Simulation summary

Crystal & Method & E$_{seg}$ relative to the bulk [eV] & Electron barrier height shift [eV] \\
\hline
P-for-Si substitution at plane 1, site 1 (4-fold coordinated by Si) in a-Ti$_{0.33}$Si$_{0.67}$-on-Si contact sample 3 & r2SCAN (unrelaxed, cells: 4) & -0.56 & -0.406 \\
Sn for Si in plane 1 (site 1, with 3 Ti, 2 Ge and 1 Si as neighbours) at a contact of amorphous Ti0.62(Si,Ge)0.38 on Si0.5Ge0.5, sample 3 & HSE06 + spin-orbit coupling & -0.31 & -0.110 \\